First-principles data

[r2SCAN+rVV10 + harmonic transition-state theory on rescaled rev-vdW-DF2 geometries and vibrations] inward diffusion of F at the Co/Si-terminated CoSi(100) surface, the most weakly bound atom of an adsorbed layer of 5.1 F atoms/nm² (4 per cell), with the others left on the surface, from its most stable site on the surface to that up to 2.15 Å deep (remark: not checked against measurements; the slab may have a lower magnetic state; the saddle leads to a state with another adatom moved): rate constant at 200 °C expressed as log₁₀(k/s⁻¹) = -40.8, rate constant at 300 °C expressed as log₁₀(k/s⁻¹) = -31.6, rate constant at 400 °C expressed as log₁₀(k/s⁻¹) = -25.1
[PBE0-D3(BJ) on r2SCAN+rVV10 geometries] Y2O3 (amorphous), one N2 molecule, at one cell's bottleneck, in a ring of 4 Y and 4 O atoms, centred 1.4 Å from the nearest atom of the undisturbed glass, closest contact N to O 2.30 Å (remark: not checked against measurements; a learned potential made the glass; bonds of the glass change; one of the path's saddles is unconfirmed, so the barrier may be too low; a lower path may be missing): permeation energy barrier ΔE_perm (top of the easiest pathway through the glass, with the free gas as zero) = 3.49 eV, overall diffusion barrier along the optimal minimum-energy path (MEP) through the glass, referenced to the lowest-energy site = 2.88 eV
[ωB97M-V//ωB97X-D3(BJ)] gaseous Se(NEtMe)2, name: bis(ethylmethylamido)selenium (remark: not checked against measurements): ionization energy without geometry relaxation = 7.96 eV, EA (adiabatic, anion made up of loosely associated fragments) = 0.08 eV, anion VDE (anion is a weakly bound complex of fragments) = 2.07 eV
[r2SCAN meta-GGA] V_O–H pair near the amorphous SiO2/β-Ga2O3(-201) heterointerface, β-Ga2O3, d = 1.0 Å from interface 1 (remark: one site in one model; a nearby site is lower; a lower state of another sort isn't counted; the passivant doesn't stay bonded at the defect; includes a wider rearrangement of the stack; its depth differs with its charge; not checked against measurements): binding energy (positive if bound) relative to interstitial H 5.2 Å into the β-Ga2O3 (Fermi level at the VBM of β-Ga2O3) = 1.05 eV
[HSE06 hybrid DFT] wurtzite gallium nitride in P63mc, Rh_i, charge 0, spin 1/2, about C1 symmetry, nucleus: Ga with 4 N at 1.89 to 2.12 Å and 1 Rh at 2.30 Å, 2.3 Å from the atom with the most spin (remark: the isotropic part lacks core polarization): Fermi contact term for ⁶⁹Ga = -70.8 MHz, b(⁶⁹Ga) (axial hf term, A∥ = a + 2b) = 5.09 MHz
[r2SCAN+rVV10 with PBEsol's Born charges and ε∞] anatase polymorph of TiO2 doped substitutionally with 1 In (for Ti) and interstitially with 1 H per 16 formula units, lowest-energy configuration found, zero stress, SG Pm, ideal anatase axes a ≤ b, single-domain, 0 K, strain held fixed (remark: this method missed its lab check; the cell is polar, so this may be a frozen ferroelectric's response): effective dielectric constant along the a axis over a ±1 MV/cm field range = 70.9, ΔPa at E = 1 MV/cm (stiffer polarity) = 5.64 μC/cm2, stored energy density ∫E dP from 0 to 1 MV/cm along a, in the stiffer sense = 2.57 J/cm³, dielectric polarisation induced along a by a 1 MV cm⁻¹ field in the higher-permittivity sense = 6.75 μC/cm2, dielectric energy density under 1 MV/cm applied in the more polarizable sense along a = 2.87 J/cm³
[r2SCAN meta-GGA] amorphous In-Zn oxide (In:Zn = 2:1), O atom (neighbours Zn at 1.94 Å (which has 4 O), In at 2.09 Å (6 O), In at 2.27 Å (6 O), In at 2.30 Å (6 O)), defect-free, quenched sample 3 (remark: not checked against measurements; a learned potential made the glass): initial-state oxygen 1s core-electron binding energy minus its mean value in the film without defects = -0.08 eV
[LAK on r2SCAN geometries] amorphous phase of In-Ga-Zn-O with 2:1:3 cation stoichiometry, In atom (with a share of the trapped electrons; neighbours O at 2.08, 2.19, 2.25 and 2.64 Å; nearest metal Ga at 2.58 Å; 3.75 Å from the defect) at interstitial H (charge -1; as a hydroxyl; nearest metals Zn at 2.4 Å, Ga at 2.5 Å, Ga at 2.5 Å, Ga at 2.6 Å and Zn at 3.3 Å) (remark: such values missed their lab check, which had only other elements; a learned potential made the glass; metals trap two of the electrons, and in HSE06 such forms are almost never as stable as charge +1; includes a lasting rearrangement of the glass): QCC C_Q for In-115 = -482 MHz, electric field gradient asymmetry parameter = 0.42